Computed values

Mo$_2$Mg$_3$O$_9$ (Pnma) was studied in HSEsol, where its magnetic moment equals 0.00 Bohr magnetons per atom.
Within GW (G0W0 from r2SCAN), SnZn$_{19}$Te$_{20}$ (I$\bar{4}$) (start: r²SCAN) is found to have a calculated energy band gap of 1.60 eV.